First-principles data

PBEsol gives VInO4 (space group Cmmm) a unit-cell parameter a of 6.601 Å, a unit-cell parameter b of 6.831 Å, a lattice parameter c of 2.993 Å, a mass per unit volume of 5.653 g/cm³ and an avg. NN distance rNN of 1.905 Å. When VInO4 (phase not stated) is measured, the density is 4.61 g/cm³ (crystalline phase).
PBEsol gives Mo5TaN6 (space group C2/m) (+2.4% axial strain in the [010] direction) a unit-cell parameter a of 12.31 Å, a unit-cell parameter b of 2.913 Å, a lattice parameter c of 7.477 Å, a mass per unit volume of 10.25 g/cm³, an avg. NN distance rNN of 2.161 Å and a shortest N–neighbor distance in the first coordination shell of 2.147 Å.
PBE predicts that Sc4In3N7 (space group R-3m) (+2% biaxial strain in the (0001) plane) has a unit-cell parameter a of 3.324 Å, a lattice parameter c of 54.77 Å, a mass per unit volume of 5.915 g/cm³, an avg. NN distance rNN of 2.304 Å, a shortest In–neighbor distance in the first coordination shell of 2.353 Å and a longest In–neighbour distance in the first coordination sphere of 2.359 Å.
PBEsol gives mu-phase Fe6Ta7 a unit-cell parameter a of 4.891 Å, a lattice parameter c of 26.61 Å, a mass per unit volume of 14.47 g/cm³ and an avg. NN distance rNN of 2.541 Å.